{"compound": "the reaction Ir(CH2CHCH2)(CO)3* → Ir(CH2CCH2)(CO)3* + H* on Ir(111) precovered with 5.6 NH per nm²", "system": "1.61 nm² cell", "method": "r2SCAN+rVV10//rev-vdW-DF2", "remark": "the same calculation in rev-vdW-DF2 missed its lab check on clean surfaces' barriers; the layer has a lower arrangement that the search missed; the layer rearranges into a higher form than its reference, and a lower one may exist; the search may have missed a lower arrangement of the layer", "energy of the transition state relative to the gas-phase reactant [eV]": -3.23, "energy of the transition state less that on the clean surface, both relative to the gas [eV]": 0.93}
{"compound": "(CH3)2NNH2* → CH3N(CH2)NH2* + H* on Ru(0001) precovered with 9.8 CO/nm²", "system": "in-plane cell area 1.02 nm²", "method": "RPBE//rev-vdW-DF2", "remark": "the layer rearranges into a higher form than its reference, and a lower one may exist; any barrier to entering the layer is left out", "energy of the transition state relative to the gas-phase reactant [eV]": 1.64}